MnFe2Ni9 intermetallic (P4/mmm), +2.25% biaxial strain in the (001) plane, other dimensions held by GGA-PBEsol → average nearest-neighbor distance 2.487 Å, shortest Mn–neighbor distance in the first coordination shell 2.528 Å, distance from Mn to its farthest first-shell neighbor 2.528 Å
Ti2TaRu3 intermetallic (Cmmm), +2.25% shear strain between [001] and [100] by GGA-PBEsol → average nearest-neighbor distance 2.637 Å, shortest Ru–neighbor distance in the first coordination shell 2.621 Å, distance from Ru to its farthest first-shell neighbor 2.702 Å